PBE0-D3(BJ) run on gas-phase reaction WCl2(OiPr)4 → WCl2(OiPr)3 + OiPr (remark: not checked against measurements) finished: bond dissociation enthalpy at 298 K = 308.2 kJ/mol, reaction entropy at 298 K and 1 bar = 207 J/(mol K)